{"compound": "triclinic Sc6As2P3S", "space_group": "#2", "system": "Ti-on-Sc substitution (Ti_Sc) (next to 1 As, 3 P and 2 S), substitution level 1/18", "method": "r2SCAN", "substitution energy [eV]": 1.57}
{"compound": "orthorhombic K2TlBr3 (001)", "space_group": "#71", "system": "film thickness 13.9 Å", "method": "LAK", "remark": "doubtful: it includes the strain energy of another functional's geometry", "surface energy [J/m2]": 0.29}
{"compound": "NpSeO5", "system": "sheet", "method": "HSEsol", "ionization energy [eV]": 7.95}
{"compound": "HfSnS4", "space_group": "C2/c", "method": "rVV10", "volume [Å³/atom]": 23.5}
{"compound": "tetragonal TaSe4 (110)", "space_group": "#124", "system": "film thickness 8.3 Å", "method": "GAM", "work function [eV]": 3.86}
{"compound": "orthorhombic La5RuSn2 (010)", "space_group": "#55", "system": "film thickness 12.5 Å", "method": "HSE06", "work function [eV]": 2.87}
{"compound": "tetragonal MnCoCdSi", "space_group": "#99", "method": "PBEsol", "lattice constant a [Å]": 2.746, "lattice constant c [Å]": 6.851, "density [g/cm³]": 8.179, "mean distance to the nearest neighbour [Å]": 2.455, "shortest distance between two atoms [Å]": 2.301}
{"compound": "hexagonal BaGa", "space_group": "#194", "method": "PBEsol", "density of states within about 0.4 eV of the Fermi level [states/eV per atom]": 0.891}
{"compound": "tetragonal Au2Ag2SnBi (100)", "space_group": "#107", "system": "film thickness 6.2 Å", "method": "LDA", "work function [eV]": 4.57}
{"compound": "zinc orthosilicate-V", "space_group": "#74", "method": "BEEF-vdW", "formation energy [eV/atom]": -1.97, "experiment": "Zn2SiO4 (R-3): formation enthalpy -1636.7 kJ/mol, or -2.4233 eV/atom (298 K)"}
{"compound": "Nb3S4", "space_group": "P63/m", "method": "r2SCAN", "density of states within about 0.4 eV of the Fermi level [states/eV per atom]": 0.423}
{"compound": "Ga3AlP3Sb", "space_group": "R3m", "system": "(11-20) surface, 4.0 Å film", "method": "sX-LDA", "remark": "doubtful: it includes the strain energy of another functional's geometry", "surface energy [J/m2]": 0.65}
{"compound": "tetragonal CsTl2NbTe4", "space_group": "#121", "method": "SevenNet-l3i5 (machine-learned potential)", "lowest optical phonon at the zone centre (negative if imaginary) [cm⁻¹]": 14.37}
{"compound": "KLiMnCl6", "space_group": "P312", "method": "optPBE-vdW", "calculated widest gap near the Fermi level [eV]": 1.609, "calculated gap between filled and empty levels [eV]": 1.609}
{"compound": "SnSe", "system": "Ga substituting for Sn in a sheet, 1 in 18", "method": "r2SCAN", "remark": "doubtful", "net spin moment of the cell [μB]": 1}
{"compound": "rhombohedral W7Ni6 (10-11)", "space_group": "#166", "system": "film thickness 4.1 Å", "method": "PET-OMat-S (machine-learned potential)", "surface energy [J/m2]": 2.93}